Calculated properties

formula, case, method, result
the reactant complex of the gas-phase reaction Ti(N(CH3)2)4 + cyclo[NHSiH2NHSiH2] → Ti(NHSiH2NHSiH2N(CH3)2)(N(CH3)2)3, singlet; second reactant: a molecular model of a silazane ring of two Si; surface modeled: silicon nitride, ωB97X-D3(BJ), Si–N distance (bond formed in the reaction) 1.81 Å; Mayer bond order (MBO) of the Si–N bond created during the reaction 0.84
first intermediate on the Si–N cleavage pathway for OH⁻ attack on the SiN_x model cluster Si(OH)3-NHSi(NH2)3 in water, "3 further explicit waters, etchant at 1 mol/L, associative path; at this point: adduct", B3LYP-D4/C-PCM, length of the Si–N bond to the leaving group 1.758 Å
intermediate along the aqueous pathway breaking the Si–N bond of the Si3N4 model cluster Si(NH2)3-NH2 with anionic HF2⁻, "4 further explicit waters, etchant at 1 mol/L, associative path; at this point: adduct", B3LYP-D4/C-PCM, "length of the Si–N bond to the leaving group 2.014 Å; internuclear separation R(Si–F) of the new bond 1.723 Å; ∠(new bond, bond to LG) 178 deg"
the transition state of the gas-phase ligand exchange Mo((CH3)3CN)2(N(CH3)2)2 + SiH2Cl2 → MoH((CH3)3CN)2(N(CH3)2) + SiHCl2N(CH3)2, singlet path, ωB97X-D3(BJ), r_Si–N (forming bond) 1.86 Å; BO_Mayer(Si–N) of the forming bond 0.75
"transition state 1 of the Si(NHSiH3)2(NH2)-NHSiH3 + H2PO4⁻ reaction in water (Si-N cleavage, silicon nitride cluster model)", "3 further explicit waters, etchant at 1 mol/L, associative path; at this point: Si-O forms", B3LYP-D4/C-PCM, length of the Si–N bond to the leaving group 1.749 Å; magnitude of the unstable-mode frequency 56 cm^-1; length of the partially formed Si-O bond 2.407 Å; angle between the incoming and leaving groups at the reaction center 177 deg
the third transition state in the aqueous cleavage of the Si-N bond of Si(NH2)(OH)2-N(SiH3)2 (a cluster model of silicon nitride) by HF with HCl, "3 further explicit waters, etchant at 1 mol/L, its parts already together, associative path; at this point: Si-N breaks", B3LYP-D4/C-PCM, length of the Si–N bond to the leaving group 2.456 Å; magnitude of the unstable-mode frequency 165 cm^-1
"first saddle point for aqueous HF/H3PO4 cleavage of the Si-N bond of Si(OH)F2-NHSiH3, a cluster model of SiN_x, with HF as the etchant", "3 further explicit waters, etchant at 1 mol/L, its parts already together, associative path; at this point: Si-F forms", B3LYP-D4/C-PCM, length of the Si–N bond to the leaving group 1.715 Å; magnitude of the unstable-mode frequency 152 cm^-1; length of the partially formed Si-F bond 2.347 Å; angle between the incoming and leaving groups at the reaction center 82 deg
transition state of the gas-phase ligand exchange Ir(Me-amd)(CO)2 + SiH3N(CH3)2 → Ir(N(CH3)2)(CO)2 + SiH3N(C(CH3)(NCH3))(CH3), "singlet path, step 2 of 2; Me-amd: N,N'-dimethylacetamidinate", ωB97X-D3(BJ), Si–N distance (bond formed in the reaction) 1.82 Å; Mayer bond order (MBO) of the Si–N bond created during the reaction 0.94
"transition state 3 of H3O⁺-promoted hydrolytic cleavage of the Si-N bond in the silicon nitride model cluster SiF3-N(SiH3)2, aqueous", "2 further explicit waters, etchant at 1 mol/L, associative path; at this point: H transfer", B3LYP-D4/C-PCM, length of the Si–N bond to the leaving group 1.980 Å; magnitude of the unstable-mode frequency 371 cm^-1
product complex of the gas-phase reaction Ti(N(CH3)2)4 + Si(NH2)4 → Ti(N(CH3)2)3(NH2) + Si(NH2)3(N(CH3)2), singlet; second reactant: a molecular model of an amino group; surface modeled: silicon nitride, ωB97X-D3(BJ), Si–N distance (bond formed in the reaction) 1.73 Å; Mayer bond order (MBO) of the Si–N bond created during the reaction 1.03
second transition state in the aqueous cleavage of the Si-N bond of Si(NHSiH3)(NH2)2-NHSiH3 (a cluster model of silicon nitride) by two HF, "3 further explicit waters, etchant at 1 mol/L, its parts already together, associative path; at this point: 2 H transfers", B3LYP-D4/C-PCM, length of the Si–N bond to the leaving group 1.730 Å; magnitude of the unstable-mode frequency 919 cm^-1
intermediate in the aqueous cleavage of the Si-N bond of Si(OSiH3)3-NHSiH3 (a cluster model of silicon oxynitride) by HF with H3PO4, "3 further explicit waters, etchant at 1 mol/L, its parts already together, associative path; at this point: adduct", B3LYP-D4/C-PCM, "length of the Si–N bond to the leaving group 1.962 Å; internuclear separation R(Si–F) of the new bond 1.738 Å; ∠(new bond, bond to LG) 178 deg"
gas-phase protolysis SiH(N(CH3)2)3 + HCOOH → SiH(N(CH3)2)2(OCHO) + HN(CH3)2, -, ωB97X-D3(BJ), "length of the first reactant's silicon–nitrogen bond undergoing reaction 1.72 Å; Si–N Mayer bond order in the first reactant (reacting bond) 1.14; net charge on the Si atom in reactant 1 by Hirshfeld partitioning 0.41 e; R_H–O (reacting bond in reactant 2) 0.97 Å; H-O Mayer BO (reacting bond, reactant 2) 0.95"
first intermediate in the aqueous cleavage of the Si-N bond of Si(OSiH3)(NH2)2-NHSiH3 (a cluster model of silicon oxynitride) by HO2⁻ (keeping its O-O bond), "3 further explicit waters, etchant at 1 mol/L, associative path; at this point: adduct", B3LYP-D4/C-PCM, length of the Si–N bond to the leaving group 1.742 Å
the first intermediate in the aqueous cleavage of the Si-N bond of Si(NH2)(OH)2-NHSiH3 (a cluster model of silicon nitride) by water (helped by NH3), "3 further explicit waters, etchant at 1 mol/L, associative path; at this point: adduct", B3LYP-D4/C-PCM, length of the Si–N bond to the leaving group 1.743 Å
the third transition state in the aqueous cleavage of the Si-N bond of Si(OH)3-NHSiH3 (a cluster model of silicon nitride) by OH⁻, "1 further explicit water, etchant at 1 mol/L, associative path; at this point: Si-N breaks and H transfer", B3LYP-D4/C-PCM, length of the Si–N bond to the leaving group 2.176 Å; magnitude of the unstable-mode frequency 777 cm^-1
intermediate along the aqueous pathway breaking the Si–N bond of the Si3N4 model cluster Si(OH)3-NHSiH3 with anionic OH⁻, "no further explicit waters, etchant at 1 mol/L, associative path; at this point: adduct", B3LYP-D4/C-PCM, length of the Si–N bond to the leaving group 1.749 Å
the transition state of the gas-phase protolysis Si(CH3)3(N(CH3)2) + HBr → SiBr(CH3)3 + HN(CH3)2, "singlet path, step 2 of 2", ωB97X-D3(BJ), Si–N distance (bond broken in the reaction) 2.08 Å; MBO(Si–N) for the bond broken during the reaction 0.60; H–Br distance (bond broken in the reaction) 2.31 Å; MBO(H–Br) for the bond broken during the reaction 0.09; Si–Br distance (bond formed in the reaction) 2.56 Å; Mayer bond order (MBO) of the Si–Br bond created during the reaction 0.68
the second intermediate in the aqueous cleavage of the Si-N bond of Si(NH2)F2-NHSiH3 (a cluster model of silicon nitride) by H3PO4 with H3O⁺, "3 further explicit waters, etchant at 1 mol/L, its parts already together, associative path; at this point: adduct", B3LYP-D4/C-PCM, "length of the Si–N bond to the leaving group 1.922 Å; internuclear separation R(Si–O) of the new bond 1.650 Å; ∠(new bond, bond to LG) 92 deg"
INT2 of the aqueous Si–N bond cleavage in the SiF3–NHSi(NH2)3 silicon nitride model cluster by HF with H3O⁺, "3 further explicit waters, etchant at 1 mol/L, its parts already together, associative path; at this point: adduct", B3LYP-D4/C-PCM, length of the Si–N bond to the leaving group 1.925 Å
"TS2 for Si–N bond cleavage of Si(NHSiH3)(NH2)2–NHSiH3 by HF/H3PO4 in water, a cluster model of Si₃N₄", "3 further explicit waters, etchant at 1 mol/L, its parts already together, associative path; at this point: Si-O forms", B3LYP-D4/C-PCM, length of the Si–N bond to the leaving group 1.753 Å; magnitude of the unstable-mode frequency 72 cm^-1; length of the partially formed Si-O bond 2.564 Å; angle between the incoming and leaving groups at the reaction center 82 deg
gas-phase ligand exchange Ru(Me-amd)2(CO)2 + SiH(CH3)3 → RuH(Me-amd)(CO)2 + Si(CH3)3(N(C(CH3)(NCH3))(CH3)), "Me-amd: N,N'-dimethylacetamidinate", ωB97X-D3(BJ), r_Si–N (new bond in product 2) 1.78 Å; MBO of the newly formed Si–N bond in product 2 1.06; Hirshfeld atomic charge of Si in the second reaction product 0.42 e
TS3 for NH3-assisted Si–N hydrolysis of Si(OH)3-NHSi(OH)3 (Si3N4 cluster model) in water, "3 further explicit waters, etchant at 1 mol/L, associative path; at this point: Si-N breaks", B3LYP-D4/C-PCM, length of the Si–N bond to the leaving group 2.414 Å; magnitude of the unstable-mode frequency 157 cm^-1